Calculated properties

At the optB86b-vdW on r²SCAN geometries level, Cr diffusion via vacancies in Ti2N [P42/mnm] (on Ti's site, paired with a vacancy of Ti) shows a magnetic moment of Cr (at the transition state) of 0.35 μB.
According to RPBE on r²SCAN geometries, Cr migration by the vacancy mechanism in Mo2C [Pbcn] (on Mo's site, paired with a vacancy of Mo, axes a < c < b) has a magnetic moment of Cr (in the lowest state) of 1.29 μB.
According to optB86b-vdW on r²SCAN geometries, Cr migration by the interstitial mechanism in W2C [P-31m] has a magnetic moment of Cr (at the transition state) of 0 μB.
At the PBEsol on r²SCAN geometries level, a Cr substitutional on Al in V2AlC [P63/mmc] shows a magnetic moment of Cr of 1.51 μB.